First-principles data

PBEsol gives ordered Hf0.5Zr0.5C (P-6m2, #187) a volume of 12.5 Å³/atom.
PBEsol predicts that Mo2WGe2 (molybdenum tungsten germanide) (P4/mbm, #127) (constrained to the Ti2WGe2 lattice) has a bulk modulus of 211 GPa.